Compound  System  Method  Remark  Mean abs(C_Q) of ⁷¹Ga for 12 sites with Ga as that atom [MHz]  Absolute ⁷¹Ga C_Q (lowest of 12 sites where that metal is Ga) [MHz]  Largest magnitude of the ⁷¹Ga quadrupole coupling constant C_Q over 12 sites where the metal is Ga [MHz]  SD (1σ) of absolute ⁷¹Ga C_Q values (12 Ga sites) [MHz]  Size of the quadrupole coupling C_Q of ⁷¹Ga (mean over the 5 sites where it's bonded to 3 O and 1 H) [MHz]  Size of the quadrupole coupling C_Q of ⁷¹Ga (mean over the 7 sites where it's bonded to 4 O and 1 H) [MHz]
melt-quenched amorphous InGaZnO4 (quench rate 270 K/ps)  nearest metal to an H on metal at interstitial H (charge -1)  r2SCAN  such values missed their lab check; a learned potential made the glass; some sites include a lasting rearrangement of the glass; most sites probably have a lower form  18.5  6.3  35.7  10.3  25.9  13.3